## Li2HfO3 (C2/c), Li on Hf's site, in the growth that favours it most
r2SCAN with HSE06 band edges results
formation energy with Fermi level in mid gap: -0.65 eV

## BaSiN₂ (Cmce, No. 64), K_Ba defect, in the growth that favours it most
r2SCAN with HSE06 band edges results
remark: further charges may be stable
formation energy with Fermi level in mid gap: -0.16 eV

## Nb₂OF₈ (P2/c, No. 13), V_F defect, site 4g at 0.46 0.1 0.08, in the growth that favours it most
r2SCAN+rVV10 with HSE06 band edges results
formation energy with Fermi level in mid gap: -0.95 eV

## Ba₂LaNbO₆ (C2/m, No. 12), V_Nb defect, in the growth that favours it most
r2SCAN with HSE06 band edges results
formation energy with Fermi level in mid gap: 4.73 eV